Computed values

We ran PET-MAD-S 1.6 (machine-learned potential) on MgZr2N3 [Pnma] and found that its volume is 11.6 Å³ per atom. When Ti-site Mn (Mn_Ti) in Ti3IrPdIn3 [P-6] (1 out of 9) is calculated with DFT-PBEsol, the density of states within about 0.4 eV of the Fermi level is 0.728 states/eV per atom, the spin polarisation near the Fermi level is 1.20 %, the net spin moment of the cell is 3.864 μB and the largest spin moment on one atom is 3.622 μB. When Cd2TaNbO7 [Cm] is calculated with DFT-PBEsol, the median energy of the optical transitions is 7.442 eV and the energy of mixing from Cd2Nb2O7 and Cd2Ta2O7 in the C2/m structure is -0.269 meV/atom. When AgZnGaTe3 [Cm] is calculated with MACE-MPA-0+D3(BJ) (machine-learned potential), the lowest optical phonon at the zone centre (negative if imaginary) is 30.53 cm⁻¹. We ran MS-B86bl on a (010)-oriented film of TaIr2 (approximately 12 Å thick, with Au on the outermost Ir sites) and found that its density of states within about 0.2 eV of the Fermi level is 0.561 states/eV per atom. We ran MACE-MPA-0 (machine-learned potential) on Mg4La3 [I4/mmm] and found that its shear modulus (Hill average) is 15.79 GPa, its Young's modulus (Hill average) is 40.20 GPa, its elastic constant C11 is 44.57 GPa, its elastic constant C12 is 17.94 GPa, its elastic constant C13 is 25.96 GPa and its elastic constant C33 is 36.84 GPa. When ZrTaCo2Ni2 [Imm2] is calculated with DFT-r2SCAN (remark: doubtful: the average over energy may be far from the value at the Fermi level itself, and can even change the other way), the density of states within about 0.4 eV of the Fermi level is 1.090 states/eV per atom. When the α-SrUO4 (11-20) surface (3.9 Å thick) is calculated with DFT-HSE06, the surface energy is 0.57 J/m². We ran r²SCAN+rVV10 on Sr-site Ta (Ta_Sr) in tetragonal SrTiO3 [I4/mcm] (1 out of 8) (remark: doubtful: differences from other cells or methods may come from unequal k-meshes, smearings or other settings) and found that its largest spin moment on one atom is 0.279 μB. We ran DFT-PBEsol on the Ruddlesden-Popper Ba2SnO4 (100) surface (4.2 Å thick) and found that its surface energy is 0.77 J/m². When NaBa3N [P6_3/mmc] is calculated with WC (remark: doubtful: it includes the strain energy of another functional's geometry), the energy of formation is -0.36 eV per atom. We ran DFT-r2SCAN on Zn-site Cu (Cu_Zn) (site 1 of 3) in Cd2HgZn3S6 [P3m1] (1 out of 12) (remark: doubtful: the moment doesn't fit the electron count, so bands are partly filled on this k-mesh) and found that its net spin moment of the cell is 0.777 μB and its largest spin moment on one atom is 0.327 μB. We ran DFT-PBEsol on ordered Hf0.5Zr2.5AlN [Amm2] and found that its longitudinal speed of sound in a polycrystal is 6.229 km/s, its transverse speed of sound in a polycrystal is 3.666 km/s and its elastic Debye temperature is 470.8 K. When CaY2HfAs4 [P2/m] is calculated with mBEEF, the density of states within about 0.4 eV of the Fermi level is 0.123 states/eV per atom. When the (001) surface of Au2Cu [I4/mmm] (5.7 Å film) is calculated with EAM (force field), the surface energy is 1.11 J/m². We ran mBEEF on Cs2RuF2Br4 [I4/mmm] and found that its net moment is 0.22 μB per atom. We ran DFT-HSE06 on the InGa2P2Sb (010) surface [Imm2] (10.3 Å thick) and found that its ionization potential is 4.72 eV. We ran DFT-r2SCAN on Ti4Mo [P2_1/m] and found that its lattice constant a is 4.717 Å, its lattice constant b is 4.353 Å, its lattice constant c is 8.419 Å, its density is 5.732 g/cm³, its mean distance to the nearest neighbour is 2.698 Å and its β of the conventional cell is 105.6 °. When ZnSnSiO5 [Amm2] is calculated with DFT-r2SCAN, the calculated widest gap near the Fermi level is 2.184 eV and the calculated gap between filled and empty levels is 2.184 eV. We ran DFT-r2SCAN on the TaRhNiCu (100) surface [I-4m2] (7.6 Å thick) and found that its surface energy is 2.73 J/m². We ran DFT-PBEsol on the CrB2 (11-20) surface [R-3m] (5.8 Å thick) and found that its density of states within about 0.2 eV of the Fermi level is 0.500 states/eV per atom, its spin polarisation near the Fermi level is 26.37 % and its largest spin moment on one atom is 0.776 μB. We ran DFT-HSE06 on Ga2GeSe [I-42d] and found that its mean electron mass is 0.06 electron masses. We ran DFT-HSE06 on ordered TiTa0.5Nb1.5 [P-1] and found that its calculated band gap is 0.00 eV. When Br-site S (S_Br) in Fr2LuAgBr6 [I4/mmm] (1 out of 18) is calculated with DFT-r2SCAN, the net spin moment of the cell is 1 μB and the largest spin moment on one atom is 0.578 μB.